r²SCAN with HSE06 band edges run on LuBiO3 (Pnma), O vacancy, site 8d at 0.18 0.56 0.67, in the growth that favours it most (remark: further charges may be stable) finished: formation energy with Fermi level at valence band top (charge +2) = -1.50 eV, formation energy with Fermi level at valence band top (charge +1) = 0.64 eV, formation energy with Fermi level at valence band top (charge 0) = 2.64 eV
hybrid DFT (HSE06) run on zircon ScVO4, native scandium interstitial (Sc_i) (remark: further charges may be stable) finished: zero phonon line (hole capture at charge +2) = 2.44 eV, relaxation energy (hole capture at charge +2) = 1.30 eV, mean phonon energy (hole capture at charge +2) = 80 meV, lower bound on the Huang Rhys factor (hole capture at charge +2) = 16.3, classical barrier to nonradiative capture (hole capture at charge +2) = 0.25 eV, emission peak if radiative (hole capture at charge +2) = 1.14 eV
DFT (r2SCAN) run on SrGeO3 (P-1, no. 2), neutral missing germanium atom (v_Ge), 2i site at (0.0, 0.5, 0.75), Ge-rich conditions finished: unrelaxed formation energy = 11.74 eV, change of net moment = 2 μB
hybrid DFT (HSE06) run on PbZrF6 (Cmme, no. 67), (111)-oriented surface, terminated by half a plane of F over F, half a plane of F and Pb, from the bulk band edges finished: ionization energy = 9.55 eV
DFT (r2SCAN) run on D019 La3Al, neutral missing lanthanum atom (v_La), in the lanthanum-rich limit finished: formation energy = 0.74 eV
r²SCAN+rVV10 with HSE06 band edges run on BiO(IO3) (Pca2_1, no. 29), native oxygen interstitial (O_i) finished: zero phonon line (hole capture at charge -1) = 1.84 eV, relaxation energy (hole capture at charge -1) = 1.52 eV
r²SCAN+rVV10 run on ZrTe5 (Cm, no. 8) finished: exfoliation energy = 18.1 meV/Å², exfoliation energy = 84 meV/atom, layer step in vacuum level = 0.02 eV
RPA+ on HSE06's orbitals run on WS2, F_i diffusion, bulk 2H, singly negative (remark: r2SCAN's barrier changed by -0.12 eV from the smaller supercell to the larger, so it may not be converged in the cell's size; The program warned of gap_may_close; this method missed its lab check) finished: migration barrier (within the (0 0 1) plane) = 1.35 eV